First-principles data

N on O's site in amorphous InGaZnO4 (cooled at 270 K/ps) (at an O site originally bonded to Ga at 1.83 Å, Ga at 1.99 Å, In at 2.21 Å, In at 2.45 Å, Fermi level at the conduction band minimum, against ½N2 and ½O2) was studied in HSE06 (remark: a learned potential made the glass; not checked against measurements, and a related check on crystals missed; one site in one model; may include the glass's own relaxation), where its ΔE_f (charge +1) equals 5.82 eV and its ΔE_f (charge -1) equals 3.69 eV.

Within r2SCAN+rVV10//rev-vdW-DF2, CCHCHC adsorbed on the Ir(211) surface precovered with 5.5 × 10^14 O atoms/cm² (surface cell area 1.09 nm²) (remark: the same calculation in rev-vdW-DF2 missed its lab check on clean surfaces) is found to have a formation energy ΔE_f with respect to gaseous CH4 and H2 of 4.75 eV and a shift in adsorption energy vs. the clean surface (positive if weaker) of 0.69 eV.

adsorbed cyclo-C(CHC)CH(O)CCHCHCH on the (10-15) surface of ruthenium was studied in rev-vdW-DF2 (remark: this method missed its lab check), where its formation energy (gas-phase references: CH4, H2O, H2) equals 7.28 eV.

Within optB88-vdW//rev-vdW-DF2, MoCl adsorbed on the Mo(321) surface precovered with 7.2 × 10^14 Cl atoms/cm² (surface cell area 1.11 nm²) (remark: the same calculation in rev-vdW-DF2 missed its lab check on clean surfaces; the layer rearranges into a higher form than its reference, and a lower one may exist; an adsorbed state may be short-lived) is found to have a formation energy w.r.t. Mo(s) + HCl(g) + H2(g) of -0.09 eV and a shift in adsorption energy vs. the clean surface (positive if weaker) of 1.79 eV.

Within RPBE//rev-vdW-DF2, HCO adsorbed on the Rh(111) surface precovered with 7.9 × 10^14 O atoms/cm² (surface cell area 1.01 nm²) (remark: the same calculation in rev-vdW-DF2 missed its lab check on clean surfaces; the layer rearranges into a higher form than its reference, and a lower one may exist; the search may have missed a lower arrangement of the layer) is found to have a formation energy (gas-phase references: CH4, H2O, H2) of 2.85 eV.

Ta(NH3)F5/ε-TaN(10-11) (N-terminated surface) was studied in RPBE//rev-vdW-DF2 (remark: the same calculation in rev-vdW-DF2 missed its lab check; some starts fell apart, so it may be short-lived), where its formation energy relative to Ta(s), HF(g), NH3(g) and H2(g) equals -7.97 eV.

Within DD-PBE0, substitutional F on the O site in amorphous In-Ga-O (In:Ga = 3:1) (on a fourfold O site with Ga (1.84, 1.98 Å) and In (2.24, 2.43 Å) neighbors in the pristine host, Fermi energy at the conduction band edge, with respect to ½F2 and ½O2) (remark: a learned potential made the glass; not checked against measurements; one site in one model) is found to have a ΔE_f (charge +1) of -0.67 eV and a ΔE_f (charge -1) of 1.47 eV.

NiCl adsorbed on Ni-terminated δ-Ni2Si(100) (axes b < a < c) was studied in r2SCAN+rVV10//rev-vdW-DF2 (remark: the same calculation in rev-vdW-DF2 missed its lab check), where its formation energy w.r.t. Ni(s) + HCl(g) + H2(g) equals -1.45 eV.

Within DD-PBE0, substitutional F at the O site in a-InGaZnO with In:Ga:Zn = 1:1:4 (O site originally coordinated by Ga (1.86 Å), Zn (2.06 Å) and In (2.09 Å), E_F at the CBM, referenced to ½F2 and ½O2) (remark: a learned potential made the glass; not checked against measurements; one site in one model; may include the glass's own relaxation; includes a lasting rearrangement of the glass) is found to have a ΔE_f (charge -1) of 0.54 eV.

CHNH on Si-terminated MnP-type RhSi(011), axes b < a < c was studied in rev-vdW-DF2 (remark: this method missed its lab check), where its formation energy (gas-phase references: CH4, NH3, H2) equals 1.27 eV.

Within HSE06 (relaxed in HSE06), oxygen vacancy in amorphous In–Zn–O (In:Zn = 5:1) (mean over sites, Fermi level at the conduction band minimum, against ½O2) (remark: a learned potential made the glass; not checked against measurements) is found to have a ΔE_f (charge +2) of 2.08 eV.

A neutral vacancy on the niobium sublattice in NbN (niobium mononitride) [P-6m2, #187] was studied in r²SCAN (remark: not checked against measurements), where its formation energy referenced to bulk Nb equals 3.69 eV.

Within rev-vdW-DF2, CH2CHCHC adspecies on the Al termination of CuAl2(001) (theta phase) (remark: this method missed its lab check) is found to have a formation energy ΔE_f with respect to gaseous CH4 and H2 of 3.95 eV.

adsorbed Al(CH3CH(CH2)CH3)3Cl on the Al–Ir-terminated (110) surface of IrAl was studied in r2SCAN+rVV10//rev-vdW-DF2 (remark: the same calculation in rev-vdW-DF2 missed its lab check; a bond is so stretched that an adsorbate may be little more than its pieces), where its formation energy relative to Al(s), CH4(g), HCl(g) and H2(g) equals 5.81 eV.

Within optB88-vdW//rev-vdW-DF2, CH3NCH(ads) on Si-terminated TiSi2(111), C54 phase (remark: the same calculation in rev-vdW-DF2 missed its lab check) is found to have a formation energy (gas-phase references: CH4, NH3, H2) of 1.73 eV.

V_O near the a-Al2O3/a-InGa3Zn2O8 interface (distance to interface 1 = 5.0 Å, in a-InGa3Zn2O8, neighbors 2 × Ga, 2 × Zn, E_F − E_VBM(a-InGa3Zn2O8) = 0, μ from the O2 molecule) was studied in r²SCAN (remark: one site in one model; includes a wider rearrangement of the stack; not converged with the cell's size; a lower structure may be missing; not checked against measurements), where its ΔE_f, charge state +2 equals 0.30 eV.